Calculations on YNiSi₃ (yttrium nickel silicide) (space group Cmmm, No. 65) with DFT-r2SCAN yield a field gradient Vzz (Y) of 1.91 ×10²¹ V/m², a field gradient's asymmetry (Y) of 0.61, a field gradient Vzz (Ni) of -2.57 ×10²¹ V/m², a field gradient's asymmetry (Ni) of 0.15, a quadrupole coupling size (Ni) of 10.1 MHz and a highest NQR line (Ni) of 5.05 MHz. Calculations on MnGa₂Te₃S (space group P1, No. 1) with r2SCAN+rVV10 yield a gap slope with pressure of -60.1 meV/GPa, a calculated gap slope with log volume of 2.08 eV, a log moment slope with log volume of 0.08 and a hydrostatic bulk modulus of 34.6 GPa.